Computed values

Calculations on SbI₂ [I4/mmm] with PBE+D3(BJ) yield a resistivity times mean free path, ρλ (in the basal plane) of 15.51 10⁻¹⁶ Ω m² and a resistivity times mean free path, ρλ (along c) of 51.87 10⁻¹⁶ Ω m².